DFT results

In4GaAlP6 [No. 8] was studied in PBEsol, where its a equals 17.70 Å, its lattice parameter b equals 4.052 Å, its unit cell dimension c equals 8.104 Å, its crystallographic density Dx equals 4.355 g/cm3, its mean nearest-neighbor separation equals 2.459 Å and its angle β between the conventional lattice vectors a and c equals 103.2 degrees. RuNiSi4 [No. 123] (+1.5% (110) biaxial strain) was studied in PBE, where its computed band gap equals 0.00 eV. rutile SnO2 [P42/mnm] was studied in PBE, where its lowest q = 0 optical phonon frequency ν_opt (minus sign if imaginary) equals 37.87 cm⁻¹. rock salt CaO [No. 225] (+3% (001) biaxial strain) was studied in PBEsol+D4, where its energy difference ΔE with respect to the unstrained lattice equals 17.67 meV/atom and its average in-plane stress (tensile positive) equals 6.529 GPa.